DFT results

- α-quartz SiO2, N_O center, charge 0, spin 1/2, about C1 symmetry, nucleus: O with 2 Si at 1.61 Å, 2.69 Å from the atom with the most spin, the lower in isotropic coupling's size of 2 such: HSE06 hybrid DFT ¹⁷O hyperfine coupling (A_xx + A_yy + A_zz)/3 -2.25 MHz, uniaxial hyperfine constant b of the oxygen-17 nucleus (A∥ = a + 2b) -1.12 MHz, ¹⁷O quadrupole coupling constant -5.34 MHz, electric field gradient asymmetry parameter 0.26, Voronoi spin population of the atom 0.005 electrons, p-orbital spin population in the atom's PAW sphere 0.004 electrons